Calculated properties

Formula & Symmetry & System & Functional & Result \\
\hline
CuPt2NiAl4 & Cmmm, #65 & - & r2SCAN meta-GGA & formation enthalpy -0.73 eV per atom \\
ZrNb3Ti4Ge4 & Amm2, #38 & - & r2SCAN meta-GGA & average DOS within approximately ±0.4 eV of the Fermi level 0.640 states/eV per atom; highest zone-center phonon frequency of the computed cell 366.0 cm-1; mixing enthalpy with respect to I4/mmm NbTiGe and I4/mmm ZrTiGe -2.414 meV per atom \\
In5GaP4As2 & P1, #1 & - & PET-OMAD-S+D3(BJ) (machine-learned potential) & formation enthalpy -0.17 eV per atom \\
RbTlIn2Cl4 & P2/m, #10 & - & SevenNet-0 (machine-learned potential) & volume 34.3 Å³/atom \\
Au2As & Immm, #71 & - & DFT-LDA & average DOS within approximately ±0.2 eV of the Fermi level 0.325 states/eV per atom; Fermi velocity averaged over the Fermi surface 8.373 10⁵ m/s \\
ScAlN2 & I41/amd, #141 & (110)-plane biaxial strain: -3% & mBEEF & theoretical electronic band gap 1.28 eV \\
Pb3S2Cl2 & C2/m & - & mBEEF & me* 0.36 mₑ \\
K3Cu3Sb2 & R-3m, #166 & - & PET-OMAD-S (machine-learned potential) & lowest Γ-point phonon frequency excluding acoustic modes (imaginary reported as negative) -47.55 cm-1 \\